DFT results

Calculations on ZrSn3S8 (R-3m) (-3% uniaxial strain along [0001]) with PET-OMat-S (machine-learned potential) yield an average volume per atom of 23.9 Å3/atom.

Calculations on w-BN (P63mc) (-1% biaxial strain in the (10-10) plane) with PET-OMat-S (machine-learned potential) yield a strain energy per atom of 3.756 meV per atom and a half-trace of the in-plane stress tensor (compression negative) of -10.35 GPa.

With DFT-PBE, we obtain for Mg3ZnO4 (Imm2) (+2% uniaxial strain along [100]) a total (electronic + ionic) dielectric constant of 9.4.

Calculations on ordered Hf<sub>0.5</sub>Zr<sub>0.5</sub> (R-3m) with SCAN yield a DOS within ~0.2 eV of E<sub>F</sub> of 1.408 states/eV per atom and an avg. Fermi velocity v<sub>F</sub> of 4.725 10⁵ m/s.